Calculations on an O atom (bonded to 2 In and 1 Ga; 2.90 Å from the defect) at an O vacancy holding two H (charge 0; as two H on metals; the missing O was bonded to 4 In; nearest metals In at 1.9 Å, In at 2.2 Å, In at 2.4 Å, In at 2.4 Å and Ga at 3.4 Å) in amorphous In-Ga-Zn-O (In:Ga:Zn = 3:1:2) with LAK on r2SCAN geometries (remark: such values missed their lab check; a learned potential made the glass) yield an electric quadrupole coupling constant C_Q of the O-17 nucleus of 4.73 MHz.
Calculations on an O atom (bonded to 1 In, 1 Ga and 2 Zn; 3.06 Å from the defect) at an O vacancy (charge +2; the missing O was bonded to 1 In, 2 Ga and 1 Zn; nearest metals Ga at 2.1 Å, Ga at 2.2 Å, In at 2.7 Å, Ga at 3.0 Å and Zn at 3.1 Å) in amorphous In-Ga-Zn-O (In:Ga:Zn = 2:1:1) with LAK on r2SCAN geometries (remark: such values missed their lab check; a learned potential made the glass; includes a lasting rearrangement of the glass) yield an electric quadrupole coupling constant C_Q of the O-17 nucleus of -3.07 MHz.
Calculations on an O atom (bonded to 3 In and 1 Zn; 3.31 Å from the defect) at interstitial H (charge +1; as a hydroxyl; nearest metals In at 2.4 Å, In at 2.7 Å, Zn at 2.8 Å, Ga at 2.8 Å and In at 2.9 Å) in InGaZnO$_{4}$ in the amorphous phase with HSE06 on r2SCAN geometries (remark: such values missed their lab check; a learned potential made the glass) yield an electric quadrupole coupling constant C_Q of the O-17 nucleus of -3.45 MHz.
Calculations on an O atom (bonded to 3 In at 2.06 to 2.11 Å) in amorphous In-Ga-Zn-O (In:Ga:Zn = 4:1:1) (quenched sample no. 3, free of defects) with r2SCAN with semicore states (remark: such values missed their lab check; a learned potential made the glass) yield an electric quadrupole coupling constant C_Q of the O-17 nucleus of 4.45 MHz.
With r²SCAN, we obtain for an O atom (bonded to 2 In and 1 Ga; 3.51 Å from the defect) at an O vacancy (charge +2; the missing O was bonded to 2 In and 1 Ga; nearest metals In at 2.2 Å, In at 2.4 Å, Ga at 2.8 Å, Ga at 3.1 Å and Ga at 3.4 Å) in a-InGaO (In:Ga = 1:1) (remark: such values missed their lab check; a learned potential made the glass; includes a lasting rearrangement of the glass) an electric quadrupole coupling constant C_Q of the O-17 nucleus of 5.74 MHz and an EFG tensor asymmetry of 0.40.
Calculations on an O atom (bonded to 3 In and 1 Zn at 1.90 to 2.26 Å) in amorphous In-Ga-Zn-O (In:Ga:Zn = 3:1:1) (quenched sample no. 2, free of defects) with r²SCAN (remark: such values missed their lab check; a learned potential made the glass) yield an electric quadrupole coupling constant C_Q of the O-17 nucleus of -1.64 MHz and an EFG tensor asymmetry of 0.41.
With LAK on r2SCAN geometries, we obtain for an O atom (bonded to 1 In and 2 Ga; 3.25 Å from the defect) at interstitial H (charge -1; as a hydroxyl; nearest metals Zn at 2.5 Å, In at 2.7 Å, In at 2.7 Å, In at 2.9 Å and Ga at 3.1 Å) in amorphous In-Ga-Zn-O (In:Ga:Zn = 4:2:3) (remark: such values missed their lab check; a learned potential made the glass; it may ionize in a larger cell; metals trap two of the electrons, and in HSE06 such forms are almost never as stable as charge +1) an electric quadrupole coupling constant C_Q of the O-17 nucleus of 5.13 MHz.
With HSE06 on r2SCAN geometries, we obtain for an O atom (bonded to 1 Ga and 2 Zn; 3.66 Å from the defect) at interstitial H (charge -1; as a hydroxyl; nearest metals Zn at 2.3 Å, Zn at 2.4 Å, Ga at 2.6 Å, Ga at 2.6 Å and Ga at 2.9 Å) in a-GaZnO (Ga:Zn = 1:2) (remark: such values missed their lab check; a learned potential made the glass; metals trap two of the electrons, and in HSE06 such forms are almost never as stable as charge +1) an electric quadrupole coupling constant C_Q of the O-17 nucleus of 5.03 MHz.